When gaseous IF2⁺ (singlet, cation of: iodine difluoride) is calculated with ωB97X-D3(BJ), the I-F distance (center to ligand) is 1.824 Å and the F-I-F angle is 96 degrees. When gaseous IF4 (name: iodine tetrafluoride) is calculated with ωB97X-D3(BJ), the I-F distance (center to ligand) is 1.918 Å, the smallest F-I-F angle is 89 degrees and the largest F-I-F angle is 162 degrees.